Computed values

## Ba4RuIr2O10 [Cmc21, orthorhombic], iridium-193 Mössbauer spectra
DFT-r2SCAN results
mean isomer shift against Ir metal: -1.12 mm/s

## double perovskite barium manganese tungstate
r2SCAN+U results
gap slope with pressure: -53.0 meV/GPa
calculated gap slope with log volume: 7.16 eV
calculated least direct gap slope with log volume: 7.16 eV
log moment slope with log volume: 0.10
hydrostatic bulk modulus: 135 GPa